compound & space group & case & functional & remark & result \\
\hline
HfCo$_2$Al$_5$ & I4/mmm & - & GGA-PBEsol & - & electronic DOS in a window of about ±0.2 eV centered on the Fermi energy 0.460 states/eV per atom; modulus of rigidity (Hill average) 95.58 GPa; Hill Young's modulus E$_H$ 232.2 GPa; elastic tensor component C$_{11}$ 253.7 GPa; elastic tensor component C$_{12}$ 77.59 GPa; elastic tensor component C$_{13}$ 85.88 GPa \\
Ga$_3$NAsSb & Imm2 & (0 1 0) surface, d$_{slab}$ = 7.8 Å & LDA & doubtful: the k-mesh, or the interpolation on it, may be too coarse & electronic DOS in a window of about ±0.2 eV centered on the Fermi energy 0.166 states/eV per atom \\
SrCa$_2$Al & - & (110)-oriented slab, ≈8-Å-thick layer, indices in the ordered crystal's lattice basis & AM05 & - & electronic DOS in a window of about ±0.2 eV centered on the Fermi energy 0.896 states/eV per atom \\
MgZr$_2$Rh & P4mm & (1 1 0) surface, d$_{slab}$ = 9.1 Å & GGA-PBEsol & - & electronic DOS in a window of about ±0.2 eV centered on the Fermi energy 0.848 states/eV per atom \\